Calculated properties

With DFT (PBEsol), we obtain for Al₄CoRu₃ (I4/mmm, tetragonal) a calculated band gap of 0.00 eV.
With hybrid DFT (HSE06), we obtain for tetragonal SnSrO₃ (under 1.5 GPa) an onset of strong absorption (10 per μm) of 5.346 eV, a reflectance at 589 nm of 9.403 %, a refractive index at 589 nm of 1.885, an extinction coefficient at 589 nm of 0.000, a refractive index at 193 nm of 2.089 and an extinction coefficient at 193 nm of 0.232.